Simulation summary

Calculations on BiAlO3 (space group R-3, no. 148) with vdW-DF3-opt2 yield a volume of 14.2 Å³/atom.
With r2SCAN, we obtain for Bi12ZrO20 sillenite a volume of 16.4 Å³/atom.
With HSE06, we obtain for normal spinel Mg2SnO4 (space group Fd-3m) a volume of 11.2 Å³/atom.
With PBEsol, we obtain for Ta2W4Mo3 (space group P4/nmm) a volume of 15.9 Å³/atom.